L12 Pd3Ti in Pm-3m, #221 | r²SCAN | net spin moment: 0.00 μB per atom
WCu3O6 in R-3, #148 | r2SCAN+U | net spin moment: 0.00 μB per atom